Computed values

## NiPt2Zn [Cmmm]
DFT (r2SCAN) results
dNN(Ni–Pt): 2.64 Å
dNN(Pt–Zn): 2.64 Å

## monoclinic V₂O₃(SeO₃)₂ [#14]
hybrid DFT (HSE06) results
calculated minimum direct band gap: 3.30 eV
calculated band gap with SOC: 3.30 eV

## tetragonal MgZr₄Pd₅ [#123]
DFT (r2SCAN) results
width of the hyperbolic frequency range: 0.00 eV
avg. Im ε_inter for λ from 800 to 2500 nm: 34

## orthorhombic HfTaW [#74]
DFT (r2SCAN) results
real relative permittivity (n² − k²) at 633 nm: 11
imaginary dielectric function ε2(633 nm): 26

## MgFeF5 [C2/c]
r²SCAN+U results
average volume per atom: 12.3 Å^3/atom

## tetragonal VCuAu [#129]
DFT (r2SCAN) results
mean Bader basin volume V_Bader of V: 12.9 Å³
mean Bader basin volume V_Bader of Cu: 11.6 Å³
mean Bader basin volume V_Bader of Au: 18.4 Å³

## rhombohedral ScNi₄Ga₂Al [#166]
DFT (r2SCAN) results
CIELAB lightness L*: 75
colour parameter a*: -1
yellowness (b*): 6
chroma in the CIE L*a*b* colour space: 6

## rhombohedral TlBaSBr [#160]
r²SCAN+rVV10 results
occupied S 3p band center relative to the valence band maximum: -0.93 eV
Br 4p orbital occupancy per atom: 5.7
occupied Br 4p band center relative to the valence band maximum: -2.32 eV

## monoclinic Pb₃Gd₈O₈ [#12]
DFT (r2SCAN) results
maximum spin moment within an atomic sphere: 6.85 μ_B

## hexagonal Nb₃VTe₈ [#187]
r²SCAN+rVV10 results
dNN(V–Te): 2.72 Å
dNN(Nb–Te): 2.80 Å

## orthorhombic ScPtZn₂ [#59]
DFT (r2SCAN) results
magnitude of the Zn quadrupole coupling constant: 7.16 MHz
highest Zn NQR frequency: 2.04 MHz

## hexagonal Nb₄GaAlC₂ [#187]
DFT (r2SCAN) results
bare conduction-electron plasma energy Ep: 4.56 eV
lowest bare plasma energy over all polarisations: 2.36 eV
lowest plasmon energy: 19.29 eV
solar absorptance at zero transmittance: 47 %
visible light transmittance of a 10 nm film: 27 %
width of the hyperbolic frequency range: 0.00 eV

## monoclinic Zr₃Ti₂TaN₆ [#12]
DFT (r2SCAN) results
ε″ (interband, 3 eV): 1.8
ε″ (interband, 5 eV): 4.4

## monoclinic Au₂ZnSn₂ [#11]
DFT (r2SCAN) results
average Au Bader charge: -0.76 e
average Zn Bader charge: 0.41 e
average Sn Bader charge: 0.56 e

## tetragonal NaZn₂InTe₄ [#121]
r²SCAN+rVV10 shifted to the HSE06 gap results
calculated optical absorption onset relative to Eg: 0.05 eV
energy at which direct absorption first reaches 10 per micrometre: 2.76 eV
coefficient of direct absorption for 589 nm light: 2.7 per μm
ideal solar cell efficiency η (thickness L = 0.5 μm, direct absorption): 22.7 %

## monoclinic K₃TiOF₅ [#8]
DFT (r2SCAN) results
me*: 42.00 m₀

## Chevrel-phase NdMo₆Se₈
DFT (r2SCAN) results
plasma frequency ωp: 1.19 eV
root mean square (RMS) electron velocity on the Fermi surface: 1.40 ×10⁵ m/s
electrical resistivity times electron MFP: 52.3 ×10⁻¹⁶ Ω m²
lowest plasma frequency ωp: 0.86 eV
maximum plasma frequency: 1.67 eV
ρλ along the most favorable axis: 27.3 ×10⁻¹⁶ Ω m²

## hexagonal BaRhAl₉ [#194]
DFT (r2SCAN) results
incompressibility: 76 GPa

## orthorhombic BaPtBi₂ [#65]
r²SCAN+rVV10 results
calculated band gap with SOC: 0.00 eV

## tetragonal Hg₂Cd₂ZnTe₅ [#119]
r²SCAN+rVV10 results
K/G: 2.97
longitudinal sound velocity vL: 3.12 km/s
vt: 1.50 km/s
Debye velocity: 1.69 km/s
Debye temperature TD: 156 K
lower limit of lattice thermal conductivity: 0.33 W/(m·K)

## La4InTe2Se [P2/m]
r²SCAN+rVV10 results
real relative permittivity (n² − k²) at 633 nm: 0.59
imaginary dielectric function ε2(633 nm): 7.7

## Rb2LaNpSe4 [P2/m]
r²SCAN+rVV10 results
conduction-band density-of-states effective mass: 1.1 m₀
Nc at room temperature: 2.8e+19 per cm³
CB1–CB2 separation within the CBM spin channel: 0.04 eV
effective mass of a hole (m*h): 0.87 m₀
hole DOS mass mdh: 2.4 m₀
effective valence band density of states (300 K): 9.3e+19 per cm³

## hexagonal Sr₅(AsO₄)₃(O₂) [#176]
DFT (r2SCAN) results
total magnetic moment per atom: 0.05 μB/atom

## Rb3LaY2S6 [C2/m]
r²SCAN+rVV10 results
average Rb Bader charge: 0.80 e
average La Bader charge: 1.92 e
average Y Bader charge: 2.04 e
average S Bader charge: -1.40 e